compound & symmetry & case & functional & remark & result & measured \\
\hline
TaMn$_{4}$Au & F-43m & - & MACE-MPA-0 (machine-learned potential) & - & lowest optical phonon frequency at Γ (imaginary shown as negative) 63.81 cm⁻¹ & - \\
KCN$_{5}$O$_{2}$ & Cc & -1.5% biaxial strain in the (001) plane & HSE06+BSE & - & E$_{b}$^exc of the direct-exciton ground state 3.748 eV; E$_{X}$ (lowest bright state) 2.865 eV & - \\
Ca2WSeO8 & P2/c & +2.25% uniaxial strain along [100], other dimensions held & HSE06 & - & theoretical E$_{g}$ (direct) 5.806 eV; strain energy per atom 2.356 meV/atom; uniaxial stress (tension positive) 3.001 GPa & - \\
C$_{4}$Br$_{2}$F$_{6}$Te & C2/c & - & HSE06+D3(BJ) & - & formation energy from the elements -0.82 eV atom⁻¹ & - \\
Ge10Sn3SiC2 & Cm & +1.2% uniaxial strain along [010] & PBEsol & - & V/N 21.5 Å³/atom & - \\
Pb$_{3}$O$_{4}$ & Pbam & at 9 GPa & mBJ & - & theoretical E$_{g}$ 1.54 eV & Pb3O4 (P42/mbc) at ambient pressure: band gap = 2.1 eV (diffuse reflectance spectroscopy) \\
NaCl-type NpP & - & - & MS-PBEl & - & theoretical E$_{g}$ 0.00 eV & - \\
WCo3 & Pm-3n & - & PBEsol & - & bulk elastic modulus 280 GPa & - \\
antifluorite K$_{2}$ReCl$_{6}$ & Fm-3m & - & HSE06 & not the ground state & theoretical E$_{g}$ 2.83 eV & - \\
SrAl$_{6}$ & P4/mmm & on the lattice of SrGa6 & rMS-RPBEl & - & theoretical E$_{g}$ 0.00 eV & - \\
MnPt10 & C2/m & - & PET-OMat-S (machine-learned potential) & - & lowest optical phonon frequency at Γ (imaginary shown as negative) 73.66 cm⁻¹ & - \\
YZr$_{2}$Rh$_{4}$Zn & R-3m & on the lattice of ScZr2Rh4Zn & r2SCAN & - & theoretical E$_{g}$ 0.00 eV & - \\
TiMoS$_{2}$Se$_{2}$ & P3m1 & - & HSE06+D3(BJ) & - & density of states N(E) averaged over approximately E$_{F}$ ± 0.2 eV 0.131 states/eV per atom & - \\
Na$_{2}$AlNiO$_{4}$ & P2/m & - & r2SCAN & not the ground state & largest single-site spin moment (m$_{max}$) 0.901 μB & - \\
C$_{5}$N$_{4}$ & R3c & - & GLLB-SC & doubtful & hole effective mass (harmonic mean over directions) 5.013 m_0 & - \\
Fe$_{3}$As$_{2}$O$_{8}$ & P-1 & -2% biaxial strain in the (001) plane & HISS & - & theoretical E$_{g}$ 3.80 eV & - \\
SnBr$_{2}$ & Pnma & +3% uniaxial strain along [001], other dimensions held & MS1 & - & electron band mass 0.91 m_0 & - \\
TlInCdGeSe4 & I222 & - & r2SCAN & - & V/N 27.6 Å³/atom & - \\
Cr$_{2}$AgS$_{4}$ & Fd-3m & spins parallel & mBEEF & - & V/N 18.8 Å³/atom & - \\
Ag4Ir5 & I4/mmm & - & OFR2 & doubtful: it includes the strain energy of another functional's geometry & formation energy from the elements 0.10 eV atom⁻¹ & - \\
VFeCoAg & Pmmm & - & PBEsol & doubtful & V/N 12.4 Å³/atom & - \\
C$_{6}$H$_{18}$Cr$_{2}$N$_{12}$ & R-3 & +1.6% uniaxial strain along [1-100], other dimensions held & r2SCAN+rVV10 & - & total magnetic moment per atom 0.16 μB per atom & - \\
MnPt9Au2 & P4/mmm & - & BEEF-vdW & - & density of states N(E) averaged over approximately E$_{F}$ ± 0.4 eV 0.984 states/eV per atom; spin polarisation near the Fermi level 3.20 %; largest single-site spin moment (m$_{max}$) 3.886 μB & - \\
CdGaPSe & R3m & - & PET-OMat-S (machine-learned potential) & - & V/N 24.8 Å³/atom & - \\